Simulation summary

Task: estimate the HSE06 result for Cd4SnTe5 (space group #160) (in the unit cell of Cd4ZnTe5).
Answer: lowest optical phonon at the zone centre (negative if imaginary) -25.75 cm⁻¹